First-principles data

Formula; Symmetry; Case; Theory; Remark; Result
4H-carborundum; -; Si vacancy (V_Si), Si(k) site, total magnetization 2 μ_B (q = -2) and 1 μ_B (q = -3); DFT (r2SCAN); such energies were too low in their lab check; "E_opt (vertical), electron photoionization to the conduction band from charge -3 0.56 eV; vertical luminescence energy for valence-band hole capture, initial defect charge -3 2.05 eV; vertical optical transition energy for hole ionization at q = -2 2.60 eV"
MgF2 (bulk); P42/mnm; etch reaction MgF2(s) + HBr(g) → MgFBr(g) + HF(g); HSE06-D3(BJ)//r²SCAN+rVV10; only r2SCAN+rVV10 has a lab check's verdict; overall ΔE per removed atom 3.86 eV